Simulation summary

With PBEsol ΔSCF on r²SCAN geometries, we obtain for Sr_Hf–V_O in ordered Hf0.5Zr0.5O2 in Pc (polar orthorhombic phase, Hf and Zr in alternate (001) planes, charge 0, on the O site with 2 Hf at 2.04 to 2.13 Å and 1 Zr at 2.17 Å, atom: Sr with 7 O at 2.32 to 2.81 Å, part of the defect) (remark: such values missed their lab check, which had only other elements) a Sr 3d core-level binding energy shift relative to substitutional Sr on the Hf site in charge state -2 of 1.28 eV.
With PBEsol ΔSCF on r²SCAN geometries, we obtain for S_O–Sr_Hf in monoclinic HfO2 (charge +2, on the O site with 3 Hf at 2.04 to 2.14 Å, atom: Sr with 7 O at 2.22 to 2.82 Å and 1 S at 3.00 Å, part of the defect) (remark: such values missed their lab check, which had only other elements) a Sr 3d core-level binding energy shift relative to substitutional Sr on the Hf site in charge state -2 of 2.37 eV.